DFT results

Calculations on ordered Ge$_{0.75}$Si$_{1.25}$C [Pm] with MACE-MPA-0 (machine-learned potential) (remark: doubtful: it relaxed to a cell whose proportions differ from the given one's by over 8%) yield a formation energy per atom of 0.5 eV per atom.
With PET-OMat-S (machine-learned potential), we obtain for AlB2-type NbB$_{2}$ (+1.5% [1-100] uniaxial strain) an atomic volume of 9 Å3/atom.
With optB88-vdW, we obtain for Nb$_{3}$ZrC$_{4}$ [R-3m] a calculated VBM–CBM gap of 0.0 eV.
With GFN1-xTB (tight binding), we obtain for Ga$_{5}$InN$_{5}$Sb [P3m1] an atomic volume of 15 Å3/atom.
With PBE0@PBE, we obtain for Lu$_{2}$Ge$_{2}$O$_{5}$ [P-3m1] (4 GPa) a calculated VBM–CBM gap of 2.1 eV.
With DFT (PBEsol), we obtain for L12 Pt$_{3}$Pd an atomic volume of 15 Å3/atom.
With DFT (PBEsol), we obtain for Ta3VO10 [Pm] (-1% biaxial strain in the (001) plane) a calculated lowest direct bandgap of 1.531 eV.
With DFT (PBE), we obtain for VMnP [P4/nmm] (+3% biaxial strain in the (110) plane) (remark: doubtful) a unit-cell edge length a of 3.493 Å, a cell parameter along the c axis of 6.244 Å, a ρ of 5.970 g/cc, a ⟨d$_{NN}$⟩ of 2.414 Å, a shortest V–neighbor distance in the first coordination shell of 2.474 Å and a maximum first-shell bond length around vanadium of 2.768 Å.
With PW91, we obtain for ordered Ba$_{0.5}$Sr$_{0.5}$HfO$_{3}$ [P4/mmm] a calculated lowest direct bandgap of 3.911 eV.
Calculations on Al3P2As [Imm2] (-2.25% uniaxial strain along [001]) with HSE06@PBE yield a calculated lowest direct bandgap of 2.278 eV.
With LAK, we obtain for NbFePb$_{2}$O$_{6}$ [Pmm2] (antiferromagnetic order between adjacent (100) planes) a total magnetic moment per atom of 0.0 μB per atom.
With DFT (PBEsol), we obtain for ordered Ge$_{0.125}$Si$_{0.875}$ [Cm] an atomic volume of 20 Å3/atom.